DFT results

Q: What does ωB97M-V/SMD//B3LYP-D4 give for the aqueous cleavage of the Si-Si bond of SiF-Si under the dimer of a nine-atom cage cut from Si(100) and capped with H (a cluster model of silicon) by F⁻ (3 further explicit waters, etchant at 1 mol/L, associative path) (remark: this method missed its lab check; in ωB97M-V/SMD it lies below a neighboring minimum, so is no barrier from that side)?
A: The Gibbs energy of activation Δ‡G for TS1 measured from the isolated reactants (formation of the Si-F bond, 25 °C) is 23.3 kJ mol⁻¹.